| Compound | Space group | Theory | Remark | Result |
|---|---|---|---|---|
| RhPtBe4 | F222 | revTPSS | - | calculated density 9.19 g/cm³; total density of states (TDOS) at E_F 0.24 per eV per atom |
| Mo0.25W0.75Se2 on MoSSe | - | r2SCAN+rVV10 | - | E_b 17.5 meV Å⁻²; interfacial distance 3.54 Å; interface dipole Δ 0.00800 eV |
| Fm-3m MgSe(100)/P63mc GaN(11-20) junction | - | r2SCAN+rVV10 | - | ideal work of separation 2.02 J/m^2; shortest interatomic distance across the interface 2.09 Å; interface dipole Δ -0.579 eV |
| Fm-3m CaO(100)/Pcca BiGaO3(001) junction | - | r2SCAN+rVV10 | - | ideal work of separation 0.584 J/m^2; shortest interatomic distance across the interface 2.29 Å; interface dipole Δ -1.96 eV |
| Sc3Hf3BeGe2 | P-62m | DFT (PBEsol) | - | net magnetic moment μ 0.00 μ_B/atom |
| Pnma TiSi(210)/P42/mnm MgSb2O6(101) junction | - | r2SCAN+rVV10 | - | shortest interatomic distance across the interface 1.71 Å; interface dipole Δ -1.37 eV |
| I4/mmm In(101) on P-3m1 CaI2(0001) | - | r2SCAN+rVV10 | - | shortest interatomic distance across the interface 3.78 Å; interface dipole Δ 0.276 eV |
| I4/m Ba2CaWO6(110) deposited on C2/m Ga2O3(100) | - | r2SCAN+rVV10 with HSE06 band edges | - | valence band offset (Ba2CaWO6 relative to Ga2O3) 0.0688 eV; conduction band offset (Ba2CaWO6 relative to Ga2O3) 0.146 eV |
| Er deposited on Ga2AsSb(001) | - | r2SCAN with HSE06 band edges | this method failed a lab check: a barrier's change between two contacts on one III–V crystal; this method failed a lab check: a barrier's change between two nitrides or other such compounds on Si or Ge; 4f levels left out | electron injection barrier 0.112 eV; hole injection barrier 0.299 eV |
| Al2Si3C4O | P21 | r2SCAN+rVV10 | - | average volume per atom 10.7 Å3/atom |
| ZnGa2SnP4 | P-42m | DFT (r2SCAN) | - | average volume per atom 21.4 Å3/atom |
| Fm-3m SrCl2(110) deposited on F-43m AlP(110) | - | r2SCAN+rVV10 with HSE06 band edges | - | valence band offset (SrCl2 relative to AlP) -3.16 eV; conduction band offset (SrCl2 relative to AlP) 1.22 eV |